Task: estimate the MS0 result for 4H(b)-tantalum diselenide.
Answer: DOS within ~0.4 eV of E_F 0.532 states/eV per atom

Q: What does TASK give for B₆As₅Sb in Pm (-1% biaxial strain in the (100) plane)?
A: The electron effective mass m* is 0.28 mₑ.

Task: estimate the OFR2 result for Ca₃BiO₆ in R3̄.
Answer: cell volume per atom 14.6 Å³/atom

Task: estimate the MVS result for Sb₅AlN₃As₃ in P3m1.
Answer: DOS within ~0.4 eV of E_F 0.347 states/eV per atom

Task: estimate the GGA-PBEsol result for chromium monoxide in P4₂/mmc (-0.8% biaxial strain in the (001) plane).
Answer: cell volume per atom 10.7 Å³/atom

Q: What does GGA-PBEsol give for CsAgCdTe₂ in I4̄m2 (remark: doubtful)?
A: The orientationally averaged electronic relative permittivity ε_r,∞ is 7.679 and the direction-averaged n(0) is 2.771.

Task: estimate the r²SCAN result for Mg₇S₅SeTe in R3m.
Answer: cell volume per atom 24.5 Å³/atom

Q: What does vdW-DF-cx give for Pt₂Cu₃Au₃ in P2/m (remark: doubtful: it includes the strain energy of another functional's geometry)?
A: The formation energy per atom is -0.01 eV per atom.

Q: What does r²SCAN give for LaZrNbO6 in P-31c (on the lattice of LaTiNbO6)?
A: The hole effective mass (harmonic mean over directions) is 0.963 mₑ, the shear modulus (VRH average) is 53.18 GPa, the VRH Young's modulus is 145.5 GPa, the C11 is 317.1 GPa and the C12 is 200.6 GPa.

Q: What does DD-RSH-CAM give for C₆H₆Cl₆FeO₉Ru₂ in P1̄ (at 1 GPa)?
A: The largest on-site spin moment is 3.663 μ_B.

Task: estimate the GGA-PBEsol result for In₂AlPAs₂ in P3m1.
Answer: cell volume per atom 25.4 Å³/atom

Task: estimate the HSEsol result for mercury(I) bromide in I4/mmm.
Answer: calculated minimum direct band gap 3.505 eV

Task: estimate the HSE result for NbCu₂ in I4/mmm (on the lattice of MoCu2).
Answer: calculated band gap 0.00 eV

Task: estimate the WC result for Sc₂CrAuC in Cmmm (spins parallel).
Answer: cell volume per atom 15.5 Å³/atom

Q: What does PBEsol+DMFT give for Rb₂MgMnF₆ in P4/mmm (+1% biaxial strain in the (001) plane) (remark: not the ground state)?
A: The maximum dynamically screened moment of a d shell in the paramagnetic state is 4.919 μ_B and the max. d-shell μ_inst is 4.927 μ_B.

Q: What does r²SCAN give for Ru₇Al₃ in C2/m?
A: The DOS within ~0.2 eV of E_F is 0.711 states/eV per atom.